Within r2SCAN+rVV10, the ligand transfer F* + BCl3 → Cl* + BFCl2, which hands Cl to a top Sc atom (originally bonded to 5 F) on ScF3(100) at its fivefold site (periodic surface cell, 1.62 nm² in area) (remark: this method missed its lab check on barriers; a higher saddle may lie on the way; a lower path may exist; the saddle covers only a later part of the step) is found to have a transition-state energy vs. reactants at infinite separation of -1.02 eV. The reaction MoCl5 → MoCl4* + Cl* at a full inhibitor layer of ethanol (bound by EtOH + OH* → C2H5O* + H2O; 4.7 per nm²) on a-Ta2O5 with an OH site density of 4.7 sites/nm² (1.27 nm² of surface per supercell) was studied in HSE06-D3(BJ)//r2SCAN+rVV10 (remark: not checked against measurements; an unconfirmed saddle; one patch of a glass that a learned potential made; the slab has a lower form), where its E_TS − E(separated reactants) equals -0.36 eV and its ΔE‡ (from the adsorbed state) equals 0.31 eV. The reaction Ru(dmbd)(CO)3 → Ru(dmbd)(CO)2* + CO* (Ru(dmbd)(CO)3 = tricarbonyl(2,3-dimethylbutadiene)ruthenium) at a full inhibitor layer of acetic acid (bound by AcOH → C2H3O2* + ½ H2; 6.7 per nm²), less one molecule per cell, on clean (111) facet of Cu (1.48 nm² of surface per supercell) was studied in optB88-vdW//r2SCAN+rVV10 (remark: not checked against measurements; a higher saddle may lie on the way; a surface atom is drawn up, over an unknown barrier; an unconfirmed saddle), where its E_TS − E(separated reactants) equals 1.41 eV and its ΔE‡ (from the adsorbed state) equals 2.19 eV. The reaction Ru(tmm)(CO)3 → Ru(tmm)(CO)2* + CO* (Ru(tmm)(CO)3 = tricarbonyl(trimethylenemethane)ruthenium) at a full inhibitor layer of ethanethiol (bound by EtSH → C2H5S* + ½ H2; 6.3 per nm²), less one molecule per cell, on clean (0001) facet of Ru (1.57 nm² of surface per supercell) was studied in rev-vdW-DF2//r2SCAN+rVV10 (remark: not checked against measurements; the inhibitors move aside, over an unknown barrier; the top may be a constrained point on the way into the layer), where its E_TS − E(separated reactants) equals 1.78 eV and its transition-state destabilization by the inhibitor (positive if raised), inhibited minus uninhibited surface at their respective best sites equals 5.12 eV. Within HSE06-D3(BJ)//r2SCAN+rVV10, the reaction [C2H5S]* + Hf(NMe2)4 → NMe2* + [C2H5S]Hf(NMe2)3 (Hf(NMe2)4 = tetrakis(dimethylamido)hafnium) at a full inhibitor layer of ethanethiol (bound by EtSH + OH* → C2H5S* + H2O; 3.3 per nm²) on a-HfO2 with an OH site density of 6.7 sites/nm² (1.19 nm² of surface per supercell) (remark: not checked against measurements; from a constrained structure, not a true saddle; one patch of a glass that a learned potential made; the products lie above the transition state) is found to have an E_TS − E(separated reactants) of -0.24 eV. Within HSE06-D3(BJ)//r2SCAN+rVV10, the reaction Ru(tmm)(CO)3 → Ru(tmm)(CO)2* + CO (Ru(tmm)(CO)3 = tricarbonyl(trimethylenemethane)ruthenium) at a full inhibitor layer of acetic acid (bound by AcOH + OH* → C2H3O2* + H2O; 3.4 per nm²) on a-SiO2 with an OH site density of 4.1 sites/nm² (1.45 nm² of surface per supercell) (remark: not checked against measurements; from a constrained structure, not a true saddle; one patch of a glass that a learned potential made; the constraint may raise the top; the slab has a lower form) is found to have an E_TS − E(separated reactants) of 1.47 eV, a ΔE‡ (from the adsorbed state) of 2.11 eV and a transition-state destabilization by the inhibitor (positive if raised), inhibited minus uninhibited surface at their respective best sites of 0.52 eV. Within r2SCAN+rVV10, the reaction O-[C5H13O2Si]* + Ru(EtCp)2 → O-Ru(EtCp)* + [C5H13O2Si]EtCp (Ru(EtCp)2 = bis(ethylcyclopentadienyl)ruthenium) at a full inhibitor layer of trimethoxy(propyl)silane (bound by Si(nPr)(OMe)3 + H* → SiC5H13O2* + CH4O; 2.0 per nm²), less one molecule per cell, on amorphous WO3 with 4.1 OH per nm² (a model of tungsten's native oxide) (1.46 nm² cell) (remark: not checked against measurements; from a constrained structure, not a true saddle; one patch of a glass that a learned potential made) is found to have an E_TS − E(separated reactants) of 4.28 eV and a ΔE‡ (from the adsorbed state) of 5.32 eV. The reaction N-H* + MoO2Cl2 → N-MoO2Cl* + HCl at a full inhibitor layer of acetylacetone (enol) (bound by Hacac + NH2* → C5H7O2* + NH3; 3.4 per nm²) on amorphous Si3N4 surface with 4.3 NH2 nm⁻² and 4.3 NH nm⁻² (1.16 nm² of surface per supercell) was studied in rev-vdW-DF2//r2SCAN+rVV10 (remark: not checked against measurements; from a constrained structure, not a true saddle; its edge-sharing tetrahedra may be unusually reactive; one patch of a glass that a learned potential made; the slab has a lower form), where its E_TS − E(separated reactants) equals 3.05 eV and its ΔE‡ (from the adsorbed state) equals 3.89 eV. Within r2SCAN+rVV10, the reaction Si-N + NH3 → Si-NH2 + H-N of one molecule with one Si-N bond in a-Hf2Si2O5N2 (3-bond average, typical sites) (remark: barely checked against measurements; a learned potential made the glass; probably about 0.2 eV too low, to judge by coupled cluster on molecules; the search is unsure in glasses with a metal; at some sites the attacked bond doesn't fully break; at some sites a higher saddle may lie on the way) is found to have a transition-state energy relative to the gas-phase molecule and pristine glass of 2.12 eV. The reaction [I]* + HfCp(NMe2)3 → NMe2* + [I]Hf(C5H5)(NMe2)2 (HfCp(NMe2)3 = (cyclopentadienyl)tris(dimethylamido)hafnium) at a full inhibitor layer of iodoethane (bound by EtI → C2H4* + I* + ½ H2; 2.7 per nm²) on clean (110) facet of W (1.48 nm² of surface per supercell) was studied in rev-vdW-DF2//r2SCAN+rVV10 (remark: not checked against measurements), where its E_TS − E(separated reactants) equals 1.22 eV, its ΔE‡ (from the adsorbed state) equals 1.87 eV, its reaction energy from the separated reactants to the adsorbed products equals -0.01 eV and its ΔE, separated reactants → separated products equals 0.32 eV. The reaction Ru(EtCp)2 → Ru(EtCp)* + EtCp* (Ru(EtCp)2 = bis(ethylcyclopentadienyl)ruthenium) at a full inhibitor layer of butanal (bound by butanal → C4H7O* + ½ H2; 5.9 per nm²) on clean (110) facet of Mo (1.54 nm² of surface per supercell) was studied in optB88-vdW//r2SCAN+rVV10 (remark: not checked against measurements; a structure isn't fully relaxed; from a constrained structure, not a true saddle; its electronic state is in doubt), where its E_TS − E(separated reactants) equals 7.76 eV, its ΔE‡ (from the adsorbed state) equals 8.54 eV and its transition-state destabilization by the inhibitor (positive if raised), inhibited minus uninhibited surface at their respective best sites equals 9.93 eV. Within PBE0-D3(BJ) on r2SCAN+rVV10 geometries, the reaction Si-CH3 + H2 → Si-H + CH4 of one molecule with one Si-CH3 bond in carbon-doped oxide (SiCOH) with two CH3 for every three Si (amorphous Si27C18O45H54 model) (at one 1.83 Å Si–C linkage selected for a low-energy saddle point, target Si bonded to 3 O and 1 C, leaving C to 3 H and 1 Si, with Si–C–X angles of 110°, 111° and 113°) (remark: barely checked against measurements; the glass is a bond-switching model; other bonds change too; probably about 0.2 eV too low, to judge by coupled cluster on molecules) is found to have a transition-state energy relative to the gas-phase molecule and pristine glass of 2.83 eV and an E_a (from the molecule's lowest state next to the bond) of 2.88 eV.